Calculated properties

Crystal	Symmetry	Case	Theory	Cell volume per atom [A^3/atom]
trigonal Ga2InAs3 (gallium indium arsenide)	P3m1, #156	-	PET-OMAD-S+D3(BJ) (machine-learned potential)	23.8
tetragonal MnCo4Ni3 intermetallic	P-4m2, #115	-	MACE-MPA-0 (machine-learned potential)	11.2
CuAgAl	Pmmm	-	PET-OMat-S (machine-learned potential)	18.3
hexagonal C2 Si1 Sn1	P63mc, #186	biaxially strained by -2.4% in the (0001) plane	PET-OMAD-S+D3(BJ) (machine-learned potential)	12.3